Simulation summary

We ran HSE06-D3(BJ)//r²SCAN+rVV10 on a neutral As atom on N's site in GaN(000-1)-(2×2)-Ga_ad, clean surface (A = 1.05 nm² per surface cell) (remark: r2SCAN+rVV10 missed its lab check) and found that its segregation energy from the fifth atomic layer to the top atomic layer (a site that bears an adatom) (negative if favourable) is -2.47 eV, its segregation energy from the fifth atomic layer to the top atomic layer (a threefold site) (negative if favourable) is -2.16 eV and its segregation energy from the fifth atomic layer to the third atomic layer (negative if favourable) is -1.65 eV.